Simulation summary

According to r2SCAN, Al16Ti7TaO40 (Fmm2, orthorhombic) has a heat of formation of -3.3 eV atom⁻¹. At the LDA level, ZrGe2O6 (Pbcn, orthorhombic) shows a heat of formation of -2.6 eV atom⁻¹. At the r²SCAN+rVV10 level, BaBe(PO4)F (Cc, monoclinic) shows a heat of formation of -3.2 eV atom⁻¹. According to r2SCAN, YIn3S6 (R3) has a heat of formation of -1.1 eV atom⁻¹.